- C15 TiCo2 in Fd-3m, Ga substituting for Co, 6.25% Ga: HSE06 DOS within ~0.4 eV of E_F 0.857 states/eV per atom
- Ta3V2CN4 in P-6m2, no. 187, neutral C vacancy (Vac_C), 40-atom cell: HISS DOS within ~0.4 eV of E_F 0.200 states/eV per atom
- CoPd5 in R32, Ru substituting for Co, 1 in 4: PBEsol DOS within ~0.4 eV of E_F 1.451 states/eV per atom, spin polarization near the Fermi level -31.26 %, total magnetic moment per cell 13.92 μ_B, maximum local spin moment 2.208 μ_B
- Co5Al6 in C2/m, no. 12, Ga incorporated on the Al sublattice (Ga_Al) (12-fold site), 1 in 18: PBEsol DOS within ~0.4 eV of E_F 0.462 states/eV per atom
- La6Bi3SbTe2 in C2/m, neutral La vacancy (next to 3 Bi and 3 Te), 36-atom cell: PBEsol (remark: doubtful: it relaxed to a cell whose proportions differ from the given one's by over 8%) DOS within ~0.4 eV of E_F 0.290 states/eV per atom
- Cu3SbSe4 in I-42m, Pt substituting for Sb, 1 in 4: HSE12 DOS within ~0.4 eV of E_F 0.135 states/eV per atom
- β1-Cu3Al in Fm-3m, Pd substituting for Al, 12.5% Pd: PBEsol DOS within ~0.4 eV of E_F 0.272 states/eV per atom
- Mn2FeCoN4 in I-4, no. 82, Cu incorporated on the Co sublattice (Cu_Co), 1 in 4: LDA DOS within ~0.4 eV of E_F 0.776 states/eV per atom
- RuIr3 in I4/mmm, Fe substituting for Ir (site 2 of 2), 1 in 24: HSE03 DOS within ~0.4 eV of E_F 0.686 states/eV per atom, spin polarization near the Fermi level -1.83 %, maximum local spin moment 3.599 μ_B
- Mg2Ir5GaB2 in P4/mbm, no. 127, Co incorporated on the Ir sublattice (Co_Ir) (4-fold site), 1 in 20: PBEsol (remark: doubtful) DOS within ~0.4 eV of E_F 0.333 states/eV per atom
- Ta3Mo5 in P4/mmm, no. 123, vanadium incorporated on the Mo sublattice (next to 2 Mo and 6 Ta), 1 in 20: BEEF-vdW DOS within ~0.4 eV of E_F 0.635 states/eV per atom
- Mg2PdIn in P4/mmm: PBEsol DOS within ~0.4 eV of E_F 0.336 states/eV per atom
- BaCaMg in C2/m, no. 12, Zr incorporated on the Ca sublattice (Zr_Ca), 1 in 12: HSE06 DOS within ~0.4 eV of E_F 1.039 states/eV per atom
- Mg4La2RhAg in Amm2, no. 38, Y incorporated on the La sublattice (Y_La) (13-fold site), 1 in 8: mBEEF DOS within ~0.4 eV of E_F 0.589 states/eV per atom
- cubic double perovskite Ba2CaReO6: r2SCAN+SOC DOS within ~0.4 eV of E_F 0.420 states/eV per atom
- Zr4Ta2Si3C2 in C2, no. 5: BEEF-vdW DOS within ~0.4 eV of E_F 0.434 states/eV per atom, Zr4Ta2C5–Zr4Ta2Si5 mixing energy (C2/m endmembers as reference) 191.5 meV/atom
- ordered Mg0.5Zn0.5Pd in I4/mmm, no. 139, neutral antisite Pd on the Zn sublattice (Pd_Zn), 32-atom cell: r2SCAN+SOC DOS within ~0.4 eV of E_F 0.238 states/eV per atom
- MgAu8Al2 in P-1, no. 2, neutral Al vacancy (V_Al), 33-atom cell: r2SCAN DOS within ~0.4 eV of E_F 0.267 states/eV per atom
- Hf2FeIr in Fm-3m, no. 225, Zr incorporated on the Hf sublattice (Zr_Hf), 1 in 16: PBEsol DOS within ~0.4 eV of E_F 0.572 states/eV per atom, spin polarization near the Fermi level 38.13 %, total magnetic moment per cell 7.386 μ_B, maximum local spin moment 1.278 μ_B
- Sn5Ge2Si5 in P3m1: SCAN+rVV10 DOS within ~0.4 eV of E_F 0.087 states/eV per atom
- Ge10Si5C in Pm: HSEsol DOS within ~0.4 eV of E_F 0.051 states/eV per atom
- hexagonal Sb2Te in P-3m1, Sc substituting for Sb (site 1 of 3), 1 in 24: r2SCAN+D3(BJ)-ATM (remark: doubtful) DOS within ~0.4 eV of E_F 0.236 states/eV per atom
- UCoGa in P-62m, no. 189, Hg incorporated on the Ga sublattice (Hg_Ga), 16.7% Hg: BEEF-vdW DOS within ~0.4 eV of E_F 1.462 states/eV per atom, spin polarization near the Fermi level 47.66 %, total magnetic moment per cell 9.102 μ_B, maximum local spin moment 1.765 μ_B
- BaCuZn2 in R-3m, no. 166, neutral C interstitial (C_i), 32-atom cell: r2SCAN DOS within ~0.4 eV of E_F 0.526 states/eV per atom